First-principles data

Crystal	Symmetry	Theory	Hyperbolic window width [eV]	Average interband ε₂ between 800 and 2500 nm
Sr-Pd-In compound SrPd₃In₂	No. 194	DFT-r2SCAN	0.00	20
Zn-Al compound Zn₇Al₆	No. 166	DFT-r2SCAN	0.00	121
lanthanum zinc germanide La₂Zn₇Ge	No. 115	DFT-r2SCAN	0.00	35
WMnAl2	P4mm	DFT-r2SCAN	0.19	6.2
Mg-Au compound Mg₅Au	No. 189	DFT-r2SCAN	0.00	50
Sc-Zr-Au-Zn compound ScZrAu₂Zn₂	No. 164	DFT-r2SCAN	0.00	31
BaNiCuSb2	I-4m2	DFT-r2SCAN	0.00	24
Ag2Zn3	Immm	DFT-r2SCAN	0.00	35